At the DFT-r2SCAN level, an O vacancy near the interface of SiO2 on the polar faces of 4H-SiC (3.4 Å into the amorphous SiO2 from interface 1, the Si face, (0001), of 4H-SiC against SiO2, at a site bonded to 2 Si) (remark: one site in one model; the same calculation in HSE06 missed its lab check) shows a +2/0 CTL referenced to the 4H-SiC VBM of 0.47 eV.